Calculated properties

1. Rh at the [1$\bar{1}$0] Σ11 (332) symmetric tilt grain boundary in bcc Mo, Mo substitutional site, 3.8 Å off the boundary plane, 1 solute/0.93 nm²: r2SCAN (remark: this method missed its lab check) segregation energy from a substitutional site in bulk Mo (negative if bound) -0.35 eV